{"formula": "CsF2O2Ta", "sg": "#123", "xc": "r²SCAN+rVV10", "enthalpy of formation [eV per atom]": -3.3}
{"formula": "Sr(OCN)2", "sg": "Fdd2", "xc": "DFT-r2SCAN", "volume [Å3/atom]": 15}
{"formula": "LiN3Si2", "sg": "#36", "xc": "AFQMC on cohesion (with the RPA's size correction)", "AFQMC atomization energy per atom [eV per atom]": 5.62, "correlation share of E_coh [%]": 36}
{"formula": "strontium iron oxide (Sr4FeO5)", "sg": "#47", "xc": "r²SCAN+rVV10", "theoretical minimum direct energy gap [eV]": 0.85}